First-principles data

| crystal | system | functional | remark | theoretical mean energy of the third-lowest minority-spin impurity band in the gap (above the valence band edge) [eV] | theoretical bottom of the third-lowest minority-spin impurity band in the gap (above the valence band edge) [eV] | theoretical top of the third-lowest minority-spin impurity band in the gap (above the valence band edge) [eV] | filling of the third-lowest minority-spin impurity band in the gap [%] | share on Be of the third-lowest minority-spin impurity band in the gap [%] | share on Be's neighbors of the third-lowest minority-spin impurity band in the gap [%] |
|---|---|---|---|---|---|---|---|---|---|
| 4H-SiC (P63mc) with Be on 2.78% of the C sites (1.3×10²¹ cm⁻³) | periodic array of neutral dopants, site beside 4 Si (quasi-cubic), at the undoped r2SCAN lattice, site symmetry 3m, no spin-orbit coupling | DFT (r2SCAN) | not checked against measurements; another form is close in energy, and other methods may prefer it; the valence band edge is ill-defined | 1.65 | 1.33 | 1.91 | 0.0 | 25 | 32 |
| 3.0×10²¹ cm⁻³ Be-doped SiC (polytype 4H, P63mc, C-site dopant fraction 6.25%) | periodic array of neutral dopants, site beside 4 Si (quasi-cubic), at the undoped r2SCAN lattice, site symmetry 3m, no spin-orbit coupling | DFT (r2SCAN) | not checked against measurements; another form is close in energy, and other methods may prefer it; the valence band edge is ill-defined | 1.53 | 0.80 | 2.25 | 6.0 | 30 | 36 |